{"compound": "cubic Y2O3", "space_group": "Ia-3, No. 206", "system": "hydrogen at an interstitial site neighboring an yttrium vacancy defect, charge -1, spin 1/2, on the Y site with 6 O at a mean 2.28 Å, about C1 symmetry, nucleus: O with 3 Y at 2.19 to 2.21 Å and 1 H at 2.34 Å, 3.16 Å from the atom with the most spin", "method": "HSE06", "remark": "this charge is never the stable one", "principal ¹⁷O hyperfine value (smallest in size) [MHz]": -0.07, "principal ¹⁷O hyperfine value (middle in size) [MHz]": -0.23, "principal ¹⁷O hyperfine value (largest in size) [MHz]": -13.4, "core-polarization part of the isotropic ¹⁷O hyperfine coupling [MHz]": 3.68}